With r2SCAN+rVV10//rev-vdW-DF2, we obtain for the elementary step Mo(PF2)2(PF3)* + * → Mo(PF2)2* + PF3* on Mo(110) (remark: the same calculation in rev-vdW-DF2 missed its lab check; a ligand is bound by another atom than usual; the saddle is mainly another motion than the bond's breaking; a reactant or product has no intact minimum; further bonds break past the saddle) an ETS − EIS, with the adsorbed reactant as initial state of 0.09 eV.